Computed values

According to LAK on r2SCAN geometries, an O atom (bonded to 3 In and 1 Zn; 2.91 Å from the defect) at an O vacancy holding one H (charge +1; as H on metal; the missing O was bonded to 2 In and 1 Zn; nearest metals In at 2.1 Å, In at 2.1 Å, Zn at 2.7 Å, Zn at 3.6 Å and Zn at 3.6 Å) in low-density amorphous InGaZnO₄ (5.53 g/cm³) (remark: such values missed their lab check; a learned potential made the glass) has a ¹⁷O quadrupolar coupling constant C_Q of -1.45 MHz.
According to rev-vdW-DF2, the reaction N2H4* → 2 NH2* on Rh(111) precovered with 4.0 Cl per nm² (1.01 nm² cell) (remark: not checked against measurements) has a ΔE of reaction with adsorbates at infinite separation of -1.03 eV.
According to PBEsol on rescaled r2SCAN geometries, Ag [Fm3̄m, no. 225] (remark: not checked against measurements) has a bulk ballistic conductance per unit area along [100] at room temperature of 0.870 ×10¹⁵ S/m².
At the HSE06 on r2SCAN+rVV10 geometries level, HfO₂ in space group Pca2₁ (No. 29) ((111) film at +3% biaxial strain, uniform polarization reversal through the tetragonal structure) (remark: not checked against measurements; the tetragonal structure is no minimum here, so the path may pass by others) shows a transition-state energy for polarization switching, relative to the initial polar state of 55.4 meV per formula unit.
At the RPBE level, Ir vacancy pair in Ir [Fm3̄m, no. 225] (remark: the same calculation in r2SCAN missed its lab check on diffusion in compounds, but not in pure metals) shows a migration energy of 1.51 eV, an activation energy for diffusion, including defect formation and migration of 4.58 eV and a migration barrier relative to the lowest metastable state along the path of 1.25 eV.
According to transition-state theory on RPBE//r2SCAN+rVV10, the etch step (*O)3Si(OH) + HI(g) → (*O)3SiI + H2O(g) (HI replacing OH) on amorphous SiO2 with 4.1 OH per nm² (at a site where one Si atom starts bonded to O at 1.59, O at 1.61, O at 1.64, O at 1.65 Å, 1.45 nm² cell) (remark: r2SCAN+rVV10 missed its lab check on barriers; a lower path may exist; one patch of a glass that a learned potential made; one site of one small amorphous model; the surface is metastable, as it has a lower form) has a log10 of the pseudo-first-order rate constant in s⁻¹ per free site, from the gas at 1 Torr and 25 °C of -26.4, a log10 of the pseudo-first-order rate constant in s⁻¹ per free site, from the gas at 1 Torr and 250 °C of -13.9 and a log10 of the pseudo-first-order rate constant in s⁻¹ per free site, from the gas at 1 Torr and 600 °C of -7.2.
At the r2SCAN+rVV10 level, wz-GaN with a cation-site Sc concentration of 50% ((0001) film at 0% biaxial strain, one quasi-random Ga24Sc24N48 cell) shows a mass per unit volume of 4.690 g/cm³, an effective polar optical phonon frequency in the plane normal to c of 536 cm⁻¹ and an effective polar-mode frequency along the c-axis of 423 cm⁻¹.
At the rev-vdW-DF2//r2SCAN+rVV10 level, MoCl5 adsorbed on a full inhibitor layer of butylphosphonic acid (bound by BuPO3H2 + H* → PC4H10O3* + H2; 5.1 per nm²) on Si(100) (2×1) reconstructed surface with every dimer atom capped by one H (1.18 nm² cell) (remark: not checked against measurements) shows a molecular E_ads, negative for exothermic adsorption of -0.58 eV.
At the harmonic transition-state theory on optB88-vdW//rev-vdW-DF2 level, the reaction MoOBr4* → MoBr4* + O* on Si-terminated hexagonal MoSi2(10-11) (remark: the same calculation in rev-vdW-DF2 missed its lab check on barriers; only an estimate, as no saddle converged; further bonds break past the saddle) shows a log10 of the probability of reaction per surface impingement from the gas at 300 °C of 0.0.
At the PBEsol ΔSCF on HSE06 geometries level, a C atom (bonded to 4 Si at 1.90 to 1.96 Å; 1.9 Å from the defect's centre; 1.2 Å into the 4H-SiC from the interface at the Si face (0001) of 4H-SiC) at a Si dangling bond (backed by three C) (charge 0; spin moment 1 μB; 0.7 Å into the 4H-SiC from the interface at the Si face (0001) of 4H-SiC) in a stack of SiO₂/4H-SiC (polar faces, model 3) (remark: atoms' shifts narrowly missed their lab check; one small model of the interface) shows an initial-state contribution to the C 1s core-level shift relative to the mean line position inside defect-free 4H-SiC of 0.45 eV and a final-state shift ΔE_final(C 1s) vs. the mean line inside defect-free 4H-SiC of -0.03 eV.
According to rev-vdW-DF2//r2SCAN+rVV10, the reaction Ta(NMe2)5 → Ta(NMe2)4* + NMe2* (Ta(NMe2)5 = pentakis(dimethylamido)tantalum) at a full inhibitor layer of acetylacetone (enol) (bound by Hacac → C5H7O2* + ½ H2; 2.5 per nm²), less one molecule per cell, on bare Ru(0001) surface (1.57 nm² cell) (remark: not checked against measurements) has a saddle-point energy relative to the isolated reactants of 1.72 eV, a barrier height measured from the adsorbed state of 2.66 eV and a shift of the transition-state energy by the inhibitor, inhibited less uninhibited surface, each at its best site of 3.32 eV.
According to scalar-relativistic r2SCAN, an isolated pair of neutral Se and Tl atoms (lowest electronic state found) has a HOMO level at 0.8 Å separation of -2.29 eV, a HOMO level at 0.9 Å separation of -2.43 eV, a HOMO level at 1 Å separation of -2.73 eV, a HOMO level at 1.1 Å separation of -3.12 eV, a HOMO level at 1.2 Å separation of -3.52 eV and a HOMO level at 1.3 Å separation of -3.89 eV.
According to harmonic transition-state theory on rev-vdW-DF2, the dissociation step *CHCHCCHCHC → *CCHCHC + *C₂H₂ on the (110) facet of W (remark: this method missed its lab check on barriers) has a log10(k_f/s⁻¹) at 200 °C of 9.5, a log10(k_f/s⁻¹) at 300 °C of 10.2, a log10(k_f/s⁻¹) at 400 °C of 10.6 and a log₁₀(k_−1/s⁻¹), reverse step, per site with θ = 1 for each reacting adsorbate, T = 300 °C of -0.4.
According to DFT-HSE06, polar orthorhombic (Pca21) Hf0.5Zr0.5O2 with La on 12.5% of the cation sites and compensating vacancies on 3.12% of the O sites (stress-free, one quasi-random Hf14Zr14La4O62 cell, single domain, axis 1 the long one and 3 along the polarization as counted from fluorite) (remark: not checked against measurements; the polar phase is strongly distorted) has a d31 of -4.2 pm/V, a d32 of -3.2 pm/V, a d15 of -1.8 pm/V and a d24 of 6.4 pm/V.
At the DFT-HSE06 level, substitutional defect Se_W in an unsupported 2H-WSe₂ sheet one monolayer thick (remark: such sites, shapes and spins missed their lab check) shows a net spin magnetic moment (q = +1) of 1 μ_B, a net spin magnetic moment (q = -1) of 1 μ_B and a net spin magnetic moment (q = -2) of 0.0 μ_B.
At the transition-state theory on r2SCAN+rVV10 level, the reaction O-H* + Ru(EtCp)2 → O-Ru(EtCp)* + EtCpH (Ru(EtCp)2 = bis(ethylcyclopentadienyl)ruthenium) at a full inhibitor layer of butanal (bound by butanal + H* → C4H9O*; 3.0 per nm²) on hydroxylated monoclinic ZrO₂(1̄11) facet bearing 4.5 bridging OH groups per square nanometer (1.33 nm² cell, gas at 10 Pa) (remark: not checked against measurements; from a constrained structure, not a true saddle; with estimated vibrations) shows a log10 of the pre-exponential factor for the reaction from the adsorbed state in s⁻¹ at 250 °C of 12.5 and a decadic logarithm of the rate coefficient in s⁻¹ for reaction out of the adsorbed state at 250 °C of -24.7.
At the scalar-relativistic LDA level, an isolated neutral As–La atom pair (lowest electronic state found, relative to the separate atoms) (remark: not checked against measurements) shows a pair potential V(r) at r = 1.3 Å of 62.20 eV, a pair potential V(r) at r = 1.4 Å of 40.73 eV, a pair potential V(r) at r = 1.5 Å of 25.90 eV, a pair potential V(r) at r = 1.6 Å of 15.56 eV, a pair potential V(r) at r = 1.8 Å of 3.733 eV and a pair potential V(r) at r = 2 Å of -1.730 eV.
At the harmonic transition-state theory on RPBE//rev-vdW-DF2 level, Ta(NH)F₅(ads) → TaF₅(ads) + NH(ads) on ε-TaN(101̄1) (N termination) (remark: the barrier may be far too high, as the path may not begin at the reactant's lowest pose) shows a log10(k_f/s⁻¹) at 200 °C of 6.2, a log10(k_f/s⁻¹) at 300 °C of 7.4, a log10(k_f/s⁻¹) at 400 °C of 8.3 and a log₁₀(k_−1/s⁻¹), reverse step, per site with θ = 1 for each reacting adsorbate, T = 300 °C of -1.0.
According to DFT (LDA), wz-GaN with a cation-site La concentration of 8.33% (stress-free, one quasi-random Ga44La4N48 cell) (remark: the same calculation in r2SCAN+rVV10 missed its lab check) has an ε_∞ perpendicular to c of 6.18 and an optical dielectric constant along the c-axis of 6.31.
At the ωB97M-V//ωB97X-D3(BJ) level, the dissociative attachment of a free electron to SiF₂Cl (gas phase, products SiF₂⁻ and Cl) (remark: not checked against measurements) shows a thermochemical onset at 0 K of 2.27 eV.
At the B2GP-PLYP-D3(BJ)//ωB97X-D3(BJ) level, the gas-phase dissociative ionization e⁻ + ZnEt(iPr) → ZnEt + iPr⁺ + 2 e⁻ (remark: not checked against measurements) shows a thermochemical onset at 0 K of 9.87 eV.
At the ωB97X-D3(BJ) level, gaseous Ta(NEtMe)2 (name: bis(ethylmethylamido)tantalum) shows a Hirshfeld charge of the tantalum atom of 0.16 e, a Hirshfeld charge on each ethylmethylamido ligand of -0.08 e, a Hirshfeld atomic spin population of tantalum of 0.96 and a Hirshfeld spin population on each ethylmethylamido ligand of 0.02.
At the ωB97X-D3(BJ) level, gaseous SnMe3(OSiMe3) (name: trimethyl(trimethylsiloxo)tin) shows a centre-to-ligand Sn–C distance of 2.121 Å, an interatomic distance d(Sn-O) of 1.969 Å, a C–Sn–C angle of 113 °, a smallest angle between Sn–C and Sn–O bonds at the same Sn atom of 104 ° and a max. bond angle C-Sn-O of 107 °.
According to r2SCAN+rVV10, wurtzite-phase bulk Al₀.₆₇Sc₀.₃₃N (ordered alloy with zigzag chains of the rarer cation, at -1% biaxial strain in its (0001) plane) (remark: not checked against measurements) has an edge a of its 12-atom cell of 5.580 Å, an edge b of its 12-atom cell of 5.600 Å and an edge c of its 12-atom cell of 5.016 Å.